Within DFT (PBEsol), orthorhombic CdHgZnTe₃ [Imm2] (+1.5% biaxial strain in the (001) plane) (remark: doubtful: the gap is so narrow that the bands may be inverted) is found to have a hole mass (harmonic mean over directions) of 0.074 m_e.